Computed values

We ran r²SCAN+U on Ca₂Fe₃O₈ (space group P1̄, triclinic) and found that its nearest neighbours (Fe–O) is 1.80 Å and its nearest neighbours (Ca–O) is 2.28 Å.

When MgAu2 (space group Cmcm) is calculated with r2SCAN, the nearest neighbours (Mg–Au) is 2.82 Å and the nearest neighbours (Au–Au) is 2.83 Å.